Simulation summary

compound & system & theory & remark & result \\
\hline
near-interface V_O–Cl defect in the Al$_{2}$SiO$_{5}$/GaN(0001) stack & depth 0.8 Å in a-Al$_{2}$SiO$_{5}$ from interface 1 with the Ga face (0001) of GaN & r²SCAN & one site in one model; a lower structure may be missing; not checked against measurements & binding energy with respect to free atomic chlorine (positive if favorable) for a Fermi level at the GaN valence band edge 1.80 eV; E$_{b}$ vs. free Cl atom (E$_{F}$ = E$_{v}$ + E$_{g}$/2 in GaN, > 0 if bound) 2.98 eV \\
an N vacancy with added Cl near the interface of SiO2 on GaN(1-100) & 0.5 Å into the GaN from interface 1 & HSE06 & one site in one model; includes a wider rearrangement of the stack; not checked against measurements & dissociation energy for release of a free Cl atom, defect charge q = +2 in both initial and final states 3.30 eV \\
As dangling bond (backed by one Al, one Ga and one In) with added Cl near the interface of Al$_{2}$O$_{3}$ on As-terminated In$_{0.5}$Ga$_{0.5}$As(001) & distance from interface 1 1.1 Å, within In$_{0.5}$Ga$_{0.5}$As, upper (001) face ending in As and adjoining Al$_{2}$O$_{3}$ & HISS & one site in one model; the site was built around H, so may be tight; a lower structure may be missing; the passivant doesn't stay bonded at the defect; the defect moves or rebonds away from this site; not checked against measurements & dissociation energy for release of a free Cl atom, defect charge q = 0 in both initial and final states 3.59 eV; binding energy with respect to free atomic chlorine (positive if favorable) for a Fermi level at the In$_{0.5}$Ga$_{0.5}$As valence band edge 2.92 eV; E$_{b}$ vs. free Cl atom (E$_{F}$ = E$_{v}$ + E$_{g}$/2 in In$_{0.5}$Ga$_{0.5}$As, > 0 if bound) 3.34 eV; energy gain on capture of a neutral Cl atom from vacuum (Fermi level at the In$_{0.5}$Ga$_{0.5}$As conduction-band minimum, positive if exothermic) 3.53 eV \\
regular Si–Si bond with a single additional Cl atom, near the SiO$_{2}$/Si-strained Si$_{0.75}$Ge$_{0.25}$(001) interface & 1.6 Å from interface 1 on the Si$_{0.75}$Ge$_{0.25}$ side & HSE06 & one site in one model; the passivant doesn't stay bonded at the defect; the defect moves or rebonds away from this site; its depth differs with its charge; not checked against measurements & dissociation energy for release of a free Cl atom, defect charge q = +1 in both initial and final states 2.69 eV; dissociation energy for release of a free Cl atom, defect charge q = 0 in both initial and final states 1.49 eV; binding energy with respect to free atomic chlorine (positive if favorable) for a Fermi level at the Si$_{0.75}$Ge$_{0.25}$ valence band edge 1.57 eV; E$_{b}$ vs. free Cl atom (E$_{F}$ = E$_{v}$ + E$_{g}$/2 in Si$_{0.75}$Ge$_{0.25}$, > 0 if bound) 1.49 eV \\
an O vacancy with added Cl near the interface of orthorhombic HfO2(100) on amorphous SiO2 & 0.3 Å into the orthorhombic HfO2 from interface 1 & HISS & one site in one model; includes a wider rearrangement of the stack; not checked against measurements & dissociation energy for release of a free Cl atom, defect charge q = +2 in both initial and final states -0.09 eV; dissociation energy for release of a free Cl atom, defect charge q = +1 in both initial and final states 4.15 eV; dissociation energy for release of a free Cl atom, defect charge q = 0 in both initial and final states 1.84 eV; dissociation energy for release of a free Cl atom, defect charge q = -1 in both initial and final states 3.12 eV; binding energy (positive if bound) relative to a free Cl atom (Fermi level at mid-gap of orthorhombic HfO2) 2.27 eV; binding energy (positive if bound) relative to a free Cl atom (Fermi level at the CBM of orthorhombic HfO2) 2.08 eV \\